Formula, Case, Theory, Remark, Shortest bond length Co-Co [Å], Longest bond length Co-Co [Å], Bond length Co-In (to the adsorbate) [Å]
adsorbate-free Co(0001), "surface Co atom (bonded to 9 Co, and to In of the adsorbate; level with the adsorbate-free surface's top heavy atom; one of 3 alike) beside reacted InMe3 (split into CH3In (on Co) and 2 × CH3 (on Co)), 1.19 nm⁻² coverage", r2SCAN+rVV10, other products may be lower, 2.40, 2.49, 2.73